Computed values

PBEsol on HSE06 geometries gives gold in an interstitial position (Au_i) in 4H-silicon carbide (4H polytype, charge 0, spin 1/2, about C1 symmetry, nucleus: C with 3 Si at 1.81 to 1.90 Å and 1 Au at 2.01 Å, 2.43 Å from the atom with the most spin) (remark: this charge is never the stable one) an isotropic ¹³C hyperfine coupling constant of 17.9 MHz, a b(¹³C) (where A∥ = a + 2b) of 6.98 MHz and a net unpaired spin inside the atomic Voronoi polyhedron of 0.070 electrons.
DD-PBE0 on HSE06 geometries predicts that Zn on C's site in C (Fd-3m) (charge +1, spin 3/2, about Td symmetry, nucleus: C with 4 C at 1.53 to 1.54 Å, 2.33 Å from the atom with the most spin, mean of 12 alike) has an isotropic ¹³C hyperfine coupling constant of 7.63 MHz, a b(¹³C) (where A∥ = a + 2b) of 1.91 MHz and a net unpaired spin inside the atomic Voronoi polyhedron of 0.040 electrons.